Computed values

corundum (aluminum(III) oxide), defect pair of a silicon substitutional on aluminum and a zirconium substitutional on aluminum, charge -2, atom: Zr with 6 O at 1.99 to 2.25 Å, part of the defect / r²SCAN ΔSCF (remark: such values missed their lab check, which had only other elements) / Zr 3d initial-state CLS vs. Zr_Al (q = +1) -2.91 eV